IrBa2NSe [P4/mmm, no. 123] / r²SCAN+rVV10 / reflectivity (450 nm) 26 % / reflectivity (550 nm) 40 % / reflectivity (633 nm) 41 % / reflectivity (650 nm) 42 %
Pu3Br3F5 [P-62m] / r²SCAN+U / Pu spin moment magnitude (with SOC) 4.56 Bohr magnetons / total spin magnetic moment with spin-orbit coupling 15.56 μB per formula unit
Zn6Nb6N [Fd-3m, no. 227] / r2SCAN / V/N 15 Å³/atom
Ho11In6Ge4 [I4/mmm] / r2SCAN / DOS at the Fermi level 0.39 per eV per atom
Mn5VO8 [C2/m] / r²SCAN+U / electric field gradient Vzz at V 0.54 ×10²¹ V/m² / electric field gradient asymmetry η at the vanadium nucleus 0.06 / V quadrupolar coupling magnitude 0.673 MHz / V NQR frequency ν_NQR (highest line) 0.144 MHz
PtNi4Y [F-43m, no. 216] / r2SCAN / volume-normalised absorption cross-section of a small spherical particle in water over 400–700 nm 17 μm²/μm³ / volume-normalised absorption cross-section of a small spherical particle in water over 700–1350 nm 3.6 μm²/μm³
Ac3NiGa2O9 [P-3m1] / r²SCAN+U / orbital-resolved DOS at EF for Ni 3d (eV⁻¹ per Ni atom) 0.31 / orbital-resolved DOS at EF for Ga 4s (eV⁻¹ per Ga atom) 0.003 / orbital-resolved DOS at EF for Ga 4p (eV⁻¹ per Ga atom) 0.010 / orbital-resolved DOS at EF for Ac 6d (eV⁻¹ per Ac atom) 0.001 / orbital-resolved DOS at EF for Ac 5f (eV⁻¹ per Ac atom) 0.002 / orbital-resolved DOS at EF for O 2p (eV⁻¹ per O atom) 0.087
PdSCl4 [C2/c] / r²SCAN+rVV10 shifted to the HSE06 gap / calculated onset energy in excess of the band gap Eg 0.06 eV / direct optical absorption onset E_onset at 10 μm⁻¹ 4.65 eV / direct optical absorption coefficient α at λ = 589 nm 6.2 per μm / theoretical maximum power conversion efficiency of a 0.5 μm thick solar cell from direct absorption 25.7 %